Simulation summary

| crystal | space group | system | theory | remark | result |
|---|---|---|---|---|---|
| monoclinic HfO2 | - | substitutional tantalum on the hafnium site, charge 0, spin 1/2, about C1 symmetry, nucleus: O with 1 Ta at 2.14 Å and 3 Hf at 2.17 to 2.27 Å, 2.14 Å from the atom with the most spin | PBEsol on HSE06 geometries | - | ¹⁷O Fermi contact term 2.02 MHz; A_dip(¹⁷O) (A∥ = A_iso + 2A_dip) -3.55 MHz; ¹⁷O nuclear quadrupole coupling e²Qq/h -1.09 MHz; spin-up minus spin-down electron count in the atom's Voronoi cell 0.039 electrons |
| α-quartz SiO2 | - | substitutional selenium on the oxygen site, charge -1, spin 1/2, about C1 symmetry, nucleus: O with 2 Si at 1.58 to 1.67 Å, 1.67 Å from the atom with the most spin | r2SCAN on HSE06 geometries | this charge is never the stable one; in a test radical the isotropic part was over 25% off the all-electron value | ¹⁷O Fermi contact term -24.1 MHz; A_dip(¹⁷O) (A∥ = A_iso + 2A_dip) -1.60 MHz |
| tetragonal SrTiO3 | I4/mcm | substitutional aluminum on the titanium site, charge +1, spin 1, about C1 symmetry, nucleus: O with 1 Al at 1.94 Å, 1 Ti at 2.15 Å and 3 Sr at 2.75 to 2.82 Å, with the most spin, mean of 2 alike | DD-PBE0 on HSE06 geometries | some of the distortion may be the host's own | ¹⁷O Fermi contact term -15.6 MHz; A_dip(¹⁷O) (A∥ = A_iso + 2A_dip) -49.6 MHz; ¹⁷O nuclear quadrupole coupling e²Qq/h -11.6 MHz; spin-up minus spin-down electron count in the atom's Voronoi cell 0.654 electrons |
| InGaZnO4 | P2/m | defect pair of a fluorine interstitial and a fluorine interstitial, Ga and Zn ordered in rows, charge -1, spin 1/2, about Cs symmetry, nucleus: O with 2 Zn at 1.91 to 2.04 Å and 2 Ga at 1.93 to 2.05 Å, 2.44 Å from the atom with the most spin, mean of 2 alike | r2SCAN on HSE06 geometries | this charge is never the stable one; in a test radical the isotropic part was over 25% off the all-electron value | ¹⁷O Fermi contact term -13.1 MHz; A_dip(¹⁷O) (A∥ = A_iso + 2A_dip) -11.9 MHz |